DFT results

compound, symmetry, system, functional, remark, result
cotunnite (lead chloride), "Pnma, No. 62", conduction electrons, HSE06 + spin-orbit coupling, -, highest power factor over relaxation time (300 K) 13 ×10¹⁰ W/(m K² s); highest power factor over relaxation time (600 K) 26 ×10¹⁰ W/(m K² s); highest power factor over relaxation time (900 K) 34 ×10¹⁰ W/(m K² s)
BaVO2(AsO4), "P21/c, No. 14", conduction electrons, r²SCAN + spin-orbit coupling, "The electrons are so heavy that they may hop rather than move in bands, which the calculation assumes", highest power factor over relaxation time (300 K) 3.4 ×10¹⁰ W/(m K² s); highest power factor over relaxation time (600 K) 2.4 ×10¹⁰ W/(m K² s); highest power factor over relaxation time (900 K) 1.8 ×10¹⁰ W/(m K² s)
CuScTiS4, "Imma, No. 74", valence-band holes, r²SCAN + spin-orbit coupling, "The undoped crystal's own electrons and holes change the coefficient by 10 μV/K or more up to 10²⁰ per cm³ at 300 K, up to 10²⁰ at 600 K and up to 10²⁰ at 900 K, and the second set's often at heavier doping and lower temperature too. Those values hang on the overlap, and on giving electrons and holes the same relaxation time. r2SCAN can close a real gap. HSE06 gives these bands a gap of 0.34 eV", highest power factor over relaxation time (300 K) 8.6 ×10¹⁰ W/(m K² s); highest power factor over relaxation time (600 K) 26 ×10¹⁰ W/(m K² s); highest power factor over relaxation time (900 K) 42 ×10¹⁰ W/(m K² s)
LiN3·H2O, "P63/mcm, No. 193", conduction electrons, r²SCAN + spin-orbit coupling, -, highest power factor over relaxation time (300 K) 8.3 ×10¹⁰ W/(m K² s); highest power factor over relaxation time (600 K) 19 ×10¹⁰ W/(m K² s); highest power factor over relaxation time (900 K) 24 ×10¹⁰ W/(m K² s)
PrBi2O4I, "P4/mmm, No. 123", valence-band holes, HSE06, -, highest power factor over relaxation time (300 K) 17 ×10¹⁰ W/(m K² s); highest power factor over relaxation time (600 K) 33 ×10¹⁰ W/(m K² s); highest power factor over relaxation time (900 K) 60 ×10¹⁰ W/(m K² s)
In2GaAs3, "I-4m2, No. 119", conduction electrons, HSE06 + spin-orbit coupling, -, highest power factor over relaxation time (300 K) 0.71 ×10¹⁰ W/(m K² s); highest power factor over relaxation time (600 K) 2.0 ×10¹⁰ W/(m K² s); highest power factor over relaxation time (900 K) 4.0 ×10¹⁰ W/(m K² s)
Bi5CuS8, C2, electrons, HSE06 + spin-orbit coupling, -, highest power factor over relaxation time (300 K) 3.3 ×10¹⁰ W/(m K² s); highest power factor over relaxation time (600 K) 7.4 ×10¹⁰ W/(m K² s); highest power factor over relaxation time (900 K) 10 ×10¹⁰ W/(m K² s)
BaSrMgAs2, "Cmc21, No. 36", valence-band holes, HSE06 + spin-orbit coupling, -, highest power factor over relaxation time (300 K) 6.0 ×10¹⁰ W/(m K² s); highest power factor over relaxation time (600 K) 17 ×10¹⁰ W/(m K² s); highest power factor over relaxation time (900 K) 27 ×10¹⁰ W/(m K² s)
rubidium calcium niobate, "P4/mmm, No. 123", conduction electrons, HSE06 + spin-orbit coupling, -, highest power factor over relaxation time (300 K) 4.9 ×10¹⁰ W/(m K² s); highest power factor over relaxation time (600 K) 14 ×10¹⁰ W/(m K² s); highest power factor over relaxation time (900 K) 25 ×10¹⁰ W/(m K² s)
rock-salt rubidium iodide, -, conduction electrons, r²SCAN + spin-orbit coupling, -, "highest power factor over relaxation time (with a coefficient of at least 100 microvolt per K, 900 K) 12 ×10¹⁰ W/(m K² s)"
Ba4HfO6, "R-3c, No. 167", valence-band holes, HSE06 + spin-orbit coupling, -, highest power factor over relaxation time (300 K) 4.8 ×10¹⁰ W/(m K² s); highest power factor over relaxation time (600 K) 11 ×10¹⁰ W/(m K² s); highest power factor over relaxation time (900 K) 13 ×10¹⁰ W/(m K² s)
olivine-type Mg2SnS4, -, valence-band holes, r²SCAN + spin-orbit coupling, -, highest power factor over relaxation time (300 K) 14 ×10¹⁰ W/(m K² s); highest power factor over relaxation time (600 K) 29 ×10¹⁰ W/(m K² s); highest power factor over relaxation time (900 K) 39 ×10¹⁰ W/(m K² s)
calcium tungstate, "I41/a, No. 88", conduction electrons, r²SCAN + spin-orbit coupling, -, highest power factor over relaxation time (300 K) 8.6 ×10¹⁰ W/(m K² s); highest power factor over relaxation time (600 K) 16 ×10¹⁰ W/(m K² s); highest power factor over relaxation time (900 K) 18 ×10¹⁰ W/(m K² s)
ottemannite tin sesquisulfide, -, valence-band holes, r²SCAN + spin-orbit coupling, "The undoped crystal's own electrons and holes change the coefficient by 10 μV/K or more up to 10¹⁹ per cm³ at 900 K, and the second set's often at heavier doping and lower temperature too. Those values hang on the gap, and on giving electrons and holes the same relaxation time. r2SCAN usually makes a gap too narrow. HSE06 gives these bands a gap of 1.24 eV", highest power factor over relaxation time (300 K) 8.0 ×10¹⁰ W/(m K² s); highest power factor over relaxation time (600 K) 17 ×10¹⁰ W/(m K² s); highest power factor over relaxation time (900 K) 25 ×10¹⁰ W/(m K² s)
CdSnAsP, R3m, electrons, HSE06 + spin-orbit coupling, -, "highest power factor over relaxation time (with a coefficient of at least 100 microvolt per K, 300 K) 3.3 ×10¹⁰ W/(m K² s)"
In2F3, "C2/m, No. 12", conduction electrons, r²SCAN + spin-orbit coupling, -, highest power factor over relaxation time (300 K) 3.6 ×10¹⁰ W/(m K² s); highest power factor over relaxation time (600 K) 10 ×10¹⁰ W/(m K² s); highest power factor over relaxation time (900 K) 19 ×10¹⁰ W/(m K² s)